Computed values

| Compound | Space group | System | Functional | Remark | Result |
|---|---|---|---|---|---|
| AlSb | - | ultrathin sheet | MS2 | - | density of states within about 0.2 eV of the Fermi level 0.478 states/eV per atom |
| NaZnHCl2 | Pmmm | under 5 GPa pressure | LDA | - | volume 14.7 Å³ per atom |
| ordered HgS0.5Te0.5 | P3m1 | uniaxial [0001] strain of -2% | Stillinger-Weber (force field) | - | lowest optical phonon at the zone centre (negative if imaginary) 44.96 cm⁻¹ |
| InAl4GaN6 | P3m1 | biaxially strained by +2% in the (10-10) plane | PET-OMAD-S (machine-learned potential) | - | energy relative to the unstrained cell 9.817 meV/atom; mean in-plane stress, positive in tension 6.807 GPa |
| MgCuPCl | R3m | - | r2SCAN | - | density of states within about 0.2 eV of the Fermi level 0.252 states/eV per atom; mean Fermi velocity 6.447 10⁵ m/s |
| CdCl2 | - | sheet, +3% uniaxial strain in its plane, at right angles to a shortest lattice vector | PBE | without LO-TO splitting | top optical phonon 220 cm⁻¹ |
| β-NaS | - | uniaxial [0001] strain of -0.5% | HSE06 | - | theoretical band gap 2.39 eV |
| HfZrN2 | P-6m2 | - | LDA | doubtful: it includes the strain energy of another functional's geometry | energy of formation -2.37 eV per atom |
| 1T-TiSe2 | P-3m1 | biaxially strained by -2% in the (0001) plane | r2SCAN+D3(BJ) | - | lowest optical phonon at the zone centre (negative if imaginary) 146.2 cm⁻¹ |
| TiSi2O6 | C2 | - | SevenNet-l3i5 (machine-learned potential) | - | energy of formation -2.86 eV per atom |
| Co3Ag | P-6m2 | - | EAM (force field) | without LO-TO splitting | top optical phonon 296 cm⁻¹ |
| WTe2 | - | ultrathin sheet | HSE06 | - | electron affinity 3.30 eV |